Calculated properties

Formula  Case  Method  Remark  Result
VTe₂  nanosheet, bilayer, 180° twist, Te above a hollow site  DFT-LDA  doubtful  density of states within about 0.2 eV of the Fermi energy 0.602 states/eV per atom; spin polarization P close to the Fermi level -13.75 %
CrSe₂  nanosheet, 2L, θ = 180°, Se atop Cr  rVV10  -  density of states within about 0.2 eV of the Fermi energy 0.755 states/eV per atom; spin polarization P close to the Fermi level 79.10 %; maximum atom-resolved spin moment 2.368 Bohr magnetons; bilayer binding energy 0.473 J m-2
CoTe2  sheet, two layers, turned 180°, Te over Te  DFT-LDA  -  density of states within about 0.2 eV of the Fermi energy 0.545 states/eV per atom; bilayer binding energy 0.407 J m-2
NbSe2  sheet  PBE+D3(BJ)  -  density of states within about 0.2 eV of the Fermi energy 0.887 states/eV per atom
SnSTe  nanosheet, 2L, θ = 180°, Te atop S  rev-vdW-DF2  -  density of states within about 0.2 eV of the Fermi energy 0.452 states/eV per atom; bilayer binding energy 0.209 J m-2
TaS2  sheet, two layers, parallel, S over Ta  DFT (PBEsol)  -  density of states within about 0.2 eV of the Fermi energy 0.717 states/eV per atom
B2S2Te  sheet, two layers, turned 180°, S over B  revPBE+D3(BJ)  -  density of states within about 0.2 eV of the Fermi energy 0.289 states/eV per atom
TiSeTe  nanosheet, 2L, θ = 180°, Se atop Te  LDA (VWN)  -  density of states within about 0.2 eV of the Fermi energy 0.442 states/eV per atom